Simulation summary

MACE-MPA-0+D3(BJ) (machine-learned potential) run on rhombohedral KRbSn2O3 in R-3m finished: volume per atom = 23.1 A^3/atom